crystal, system, functional, net Bader charge of the reacting Mo atom at the TS [e], net Bader charge of the reacting C atom at the TS [e], net Bader charge of the reacting H atom at the TS [e]
clean (110) surface of molybdenum, "reaction ZnEt2 → C4H9Zn* + H* (by C-H scission; ZnEt2 = diethylzinc), in-plane cell area 1.12 nm²", r2SCAN+rVV10, 0.42, -0.44, -0.27